Computed values

monoclinic ZrO2, tellurium dopant on an oxygen site (Te_O), O site, CN = 4 (Zr), d_avg = 2.21 Å, M = 1 μB (q = +3), 0 μB (q = +2), metastable at q = +2 | HSE06 (remark: it has rearranged away from the named sites; one charge is never the lowest (negative U); such energies were too low in their lab check) | Eem for electron capture at q = +3 (vertical, if radiative): 1.54 eV | E_abs for electron photoemission to the conduction band from q = +2 (vertical): 3.98 eV
formation of the WCl3⁺/NH2⁻ ion pair in electron collisions with free WCl3(NH2) molecules | PBE0-D3(BJ)//ωB97X-D3(BJ) (remark: not checked against measurements; a ground state's spin is unsure) | Eth (thermochemical, 0 K): 11.23 eV